| Crystal | Space group | Method | Remark | Energy of mixing from Pb5MgSe3S3 and Pb5MgTe3Se3 in the P4/mmm structure [meV/atom] |
|---|---|---|---|---|
| Pb5MgTeSe3S2 | I4mm | DFT (PBEsol) | doubtful: the cell and its end members may not have kept one structure | 9.936 |